amorphous phase of InGaZnO4, reaction Ga-O + NH3 → Ga-NH2 + H-O of one molecule with one Ga-O bond, attack at Ga with 4 O nearest neighbors, breaking a typical 1.84 Å bond to O, which has 2 Ga and 1 Zn neighbors and bond angles of 118° and 122° with that bond / PBE0-D3(BJ) on r2SCAN+rVV10 geometries (remark: a learned potential made the glass; the attacked bond doesn't fully break) / calculated transition-state band gap at Γ 2.79 eV / calculated E_g(Γ) of the product cell 2.77 eV
clean AlAs(110) surface, reaction H2Se(g) → SeH* + H* (dissociative adsorption; SeH goes to the Al atom and H to the As atom) at two bonded surface atoms (bare Al and bare As), lateral cell size 1.36 nm² / r2SCAN+rVV10 / change in the supercell dipole moment along the outward surface normal from the pre-reaction surface to the TS 0.02 e Å / Δμ_z (outward), adsorbed-product state minus pre-step surface -0.16 e Å
Al2O3 on (001)-oriented Ge, Ge dangling bond (backed by three Ge) (charge +1; 0.3 Å into the Ge from the interface; nearest its centre are Ge at 0.0 Å, O at 1.8 Å and Ge at 2.5 Å) in a stack / PBEsol on HSE06 geometries (remark: atoms' shifts narrowly missed their lab check; one small model of the interface; includes a wider rearrangement of the stack) / defect-induced initial-state Ge 2p core-level shift for one atom 4.0 Å from the defect center 0.28 eV / defect-induced initial-state Ge 2p binding-energy shift for one atom 4.1 Å from the defect center (lower-valued of 2 site types at that distance) 0.30 eV / defect-induced Ge 2p core-level binding energy shift (initial-state approximation, single atom at 4.1 Å from the defect centre, higher-valued of 2 groups there) 0.40 eV / defect-induced initial-state O 1s core-level shift for one atom 4.1 Å from the defect center -0.33 eV
amorphous oxide with a metal composition of In:Ga:Zn = 2:3:1, O atom (bonded to 2 Ga and 2 Zn; 3.60 Å from the defect) at interstitial H (charge -1; as H on metal; nearest metals Ga at 1.9 Å, Ga at 2.0 Å, In at 2.0 Å, Zn at 2.6 Å and In at 3.3 Å) / LAK on r2SCAN geometries (remark: such values missed their lab check; a learned potential made the glass; usually not the lowest form at this charge) / C_Q(¹⁷O) 1.49 MHz
(111)-oriented BaTiO3/BaSnO3 perovskite superlattice, 3/1 cation-layer sequence, zero stress, sp. gr. C2 / HSE06 on r2SCAN+rVV10 geometries (remark: not checked against measurements) / calculated energy band gap 3.92 eV
α-cristobalite SiO2(101) with 4.9 single silanols per nm², band of the Si-O stretch of OH bonded to Si (the lower in wavenumber of 2 such; one mode per cell) at the reacting site after the step O-SiMe3* + ZrCp(NMe2)3 → O-Zr(C5H5)(NMe2)2* + SiMe3(NMe2) (earlier: SiMe3(NMe2) binds at O-H and loses NMe2 as HNMe2), 1.6 nm² cell / rev-vdW-DF2 (remark: not checked against measurements; the product may have lower forms) / out-of-plane IR intensity per cell 26 km/mol
elementary step RhCl(CO)2* → RhCl(CO)* + CO* over the Al/Rh termination of RhAl(110) after deposition of 15.8 Al atoms per nm², lateral cell area: 1.01 nm² / RPBE//rev-vdW-DF2 (remark: the barrier may be far too high, as the path may not begin at the reactant's lowest pose; the saddle has no imaginary mode on a rigid slab; the surface itself rearranges; the clean surface's value is doubtful) / difference in gas-referenced transition-state energy between the covered and clean surfaces (covered − clean) -0.70 eV
amorphous oxide with a metal composition of In:Ga:Zn = 5:1:6, Zn atom (bonded to 4 O; 3.27 Å from the defect) at an O vacancy with one H 2.6 Å away (charge -1; as H on metal; the missing O was bonded to 2 In and 2 Zn; the metals nearest to the vacant site are In at 1.6 Å, In at 1.9 Å, Zn at 2.6 Å, Zn at 2.7 Å and Zn at 2.9 Å) / LAK on r2SCAN geometries (remark: such values missed their lab check; a learned potential made the glass; it may ionize in a larger cell; metals trap two of the electrons, and in HSE06 such forms are almost never as stable as charge +1) / ⁶⁷Zn NMR quadrupolar coupling parameter C_Q 22.1 MHz
monoclinic HfO2, H(i)–Zr(Hf) center, charge 0, spin 1/2, about C1 symmetry, nucleus: Hf with 7 O at 2.04 to 2.26 Å, 5.67 Å from the atom with the most spin / HSE06 (remark: hardly checked against measurements for such a metal; this charge is never the stable one; the isotropic part lacks core polarization) / A_iso(¹⁷⁷Hf) 8.39 MHz / ¹⁷⁷Hf anisotropic hyperfine parameter b (A∥ = a + 2b) -0.21 MHz
second intermediate in the aqueous cleavage of the Si-O bond of Si(OH)2F-OSiH3 (a cluster model of SiO2) by water, 6 further explicit waters, in pure water, associative path; at this point: adduct / ωB97M-V/SMD//B3LYP-D4 / Wiberg index of the scissile Si–O bond to the leaving group 0.51 / intrinsic atomic orbital (IAO) charge on the Si center 1.90 e / intrinsic atomic orbital (IAO) charge of the departing oxygen -1.02 e
aqueous cleavage of the Si-C bond of SiH-CH2 at a corner of the cage Si4(CH2)6, whose other corners bear H (a cluster model of SiC) by acid hydrolysis with H3O⁺, 3 additional explicit water molecules, 1 M etchant, dissociative pathway / PBE0-D3(BJ)/SMD//B3LYP-D4 (remark: this method missed its lab check; the change with temperature is unreliable; probably too high, as the hydronium must stay beside the bond) / log10(k_Eyring/s⁻¹) per bond at 80 °C with 1 mol/L etchant -14.2 / log10(k_Eyring/s⁻¹) per bond at 160 °C with 1 mol/L etchant -10.8
W (Pm-3n, #223), point defect Cl(i), HCl/H2 atmosphere at 1 bar per gas, in the absence of compound formation / r2SCAN (remark: not checked against measurements) / log10 of the chlorine solubility (atoms per host atom) at 100 °C -104.8 / log10 of the chlorine solubility (atoms per host atom) at 400 °C -60.6 / log10 of the chlorine solubility (atoms per host atom) at 800 °C -40.0